Within HSE06 on r2SCAN+rVV10 geometries, a T-phase (P42/nmc) HfO₂ (112) film with 8 layers of metal ions and vacuum on both sides (Miller indices referred to a 3.6 × 3.6 × 5.2 Å cell, under -3% biaxial strain, clean surfaces) (remark: not checked against measurements; it may have no barrier to the lower form; only metastable) is found to have a γ_surf (mean of both faces, relative to the equally strained crystal) of 1.5 J/m^2, a formation energy from unstrained monoclinic (P21/c) bulk of 630.1 meV per cation and an unsigned vacuum potential jump ΔV_vac between opposite faces of 0.00 eV. a substrate-free ZrO₂ film with a thickness of 6 cation layers, cut parallel to the (010) plane of the polar Pca21 crystal (P ∥ c, 2 × (O → NH) per face, 27 Å² cell) was studied in LDA on r2SCAN+rVV10 geometries (remark: not checked against measurements), where its γ_surf (mean of both faces, relative to the crystal and free NH3 and H2O at 0 K) equals 2.9 J/m^2, its E − E_ref (ref.: bulk monoclinic P21/c with isolated NH₃ and H₂O at 0 K) equals 836.1 meV per cation, its parent bulk phase energy with the monoclinic (P21/c) bulk set to zero equals 40.1 meV per cation and its substitution energy relative to the clean slab, per O replaced by NH, with NH₃ as reactant and H₂O as by-product (negative if exothermic) equals 0.774 eV. Within PBEsol on r2SCAN+rVV10 geometries, a T-phase (P42/nmc) Hf₀.₅Zr₀.₅O₂ (100) film with 16 layers of metal ions and vacuum on both sides (indices based on a 3.6 × 3.6 × 5.2 Å unit cell, layered Hf/Zr ordering, bare surfaces) (remark: not checked against measurements) is found to have a γ_surf (mean of both faces) of 1.3 J/m^2, a ΔE vs. bulk monoclinic (P21/c) of 294.4 meV per cation, a parent bulk phase energy with the monoclinic (P21/c) bulk set to zero of 106.7 meV per cation and an unsigned vacuum potential jump ΔV_vac between opposite faces of 0.00 eV.